Within r2SCAN meta-GGA, LaB2C2 in P4/mbm is found to have a ρ of 5.27 g/cm³, an E_compound − E_competing phases of -94 meV per atom, a cohesive energy (E_coh) of 6.83 eV/atom and a DOS at EF of 0.18 per eV per atom.